Crystal  Symmetry  System  Method  Result  experimental value
beta-GaSe  -  -  HSE06  calculated E$_{gap}$ 1.83 eV  band gap = 2.09 eV (hexagonal)
rocksalt LaP  Fm$\bar{3}$m, No. 225  -  r2SCAN  formation energy -1.82 eV atom⁻¹  formation enthalpy = -72.2 kcal/mol (NaCl type)
trigonal Li$_{5}$Cu$_{2}$Ge$_{2}$  P$\bar{3}$m1, No. 164  -  r²SCAN+rVV10  energy width of the hyperbolic regime 0.33 eV; CIELAB chroma C*$_{ab}$ 33; L* 78; a* -3; CIELAB b* 33; plasma energy (minimum over polarisation directions) 1.56 eV  -
cubic Ba$_{4}$PtCd$_{3}$  Im$\bar{3}$m, No. 229  -  r²SCAN+rVV10  net spin moment 0.00 μ_B/atom  -
LuPt  Cmcm  wavelength: 633, thickness: 10  PBEsol  plasma energy (minimum over polarisation directions) 4.27 eV; plasma frequency anisotropy ω$_{p}$,mid/ω$_{p}$,max along the principal axes 0.81; spectral reflectance at 633 nm 56 %; plasmonic quality factor −ε$_{1}$/ε$_{2}$ at 633 nm 0.03; L* 78; a* 1  -
tetragonal Li$_{2}$PdSn$_{2}$  I4$_{1}$/amd, No. 141  -  r2SCAN  a* − b* 2  -
monoclinic Ho$_{2}$MgTiO$_{6}$  P2$_{1}$/m, No. 11  -  PBEsol, of the electrons alone, at long wavelengths  index of refraction 2.226; optical anisotropy Δn 0.059  -
WH2  P63mc  -  r2SCAN  maximum phonon frequency ω$_{max}$ at the Gamma point (no NAC) 1628 1/cm; minimum optical vibrational frequency 137 1/cm; in-phase vibration frequency of H and its periodic replicas 1232 1/cm  -
trigonal NaLiCdO$_{2}$  P3m1, No. 156  -  r2SCAN  formation energy -1.50 eV atom⁻¹  -
cubic LiMgPdSb  F$\bar{4}$3m, No. 216  -  r2SCAN  net spin moment 0.00 μ_B/atom  -
monoclinic NaNbMoO$_{6}$  P2$_{1}$, No. 4  -  r2SCAN  formation energy -2.44 eV atom⁻¹  -
orthorhombic KHg(CN)$_{2}$I  Cmcm, No. 63  -  r²SCAN+rVV10  static ε$_{r}$ 12.1  -